Task: estimate the RPBE ΔSCF on r2SCAN+rVV10 geometries result for a surface Ru atom (bonded to 2 H and 9 Ru, and to O of the adsorbate; level with the adsorbate-free surface's top heavy atom; one of 3 alike) beside intact adsorbed O2 on 1 ML H(fcc)/Ru(0001) (adsorbed at a surface density of 0.99 × 10¹⁴ per cm²) (remark: at best metastable, as a reacted form is lower; a bond of the surface opens).
Answer: core-level Ru 3d5/2 binding energy (from the Fermi level, calibrated to one measured line) 279.97 eV and core-level Ru 3d5/2 binding-energy shift (relative to the substrate's own line) -0.03 eV